| crystal | symmetry | functional | result |
|---|---|---|---|
| Zr₁₂Au₄C₉Bi₆ | P-3 | r2SCAN meta-GGA | total magnetic moment per atom 0.00 μ_B/atom |
| TiSe₂S | P2₁/m | HSE06 hybrid DFT | computed band-gap energy 0.87 eV |